Computed values

[HSE06 on r²SCAN geometries] amorphous InGaZnO₄ quenched at 270 K/ps, H atom (neighbours Zn at 1.66 Å (which has 3 O), Ga at 1.72 Å (4 O); nearest O at 2.44 and 2.50 Å) at an O vacancy holding one H (charge -1; as H on metal; the missing O was bonded to 1 In, 1 Ga and 1 Zn; nearest metals Zn at 1.5 Å, Ga at 2.0 Å, In at 2.8 Å, In at 3.2 Å and Ga at 3.3 Å) (remark: such values missed their lab check, which had only other elements; a learned potential made the glass; it may ionize in a larger cell; metals trap two of the electrons, and in HSE06 such forms are almost never as stable as charge +1): ²H QCC (C_Q) = 0.088 MHz, EFG tensor asymmetry = 0.12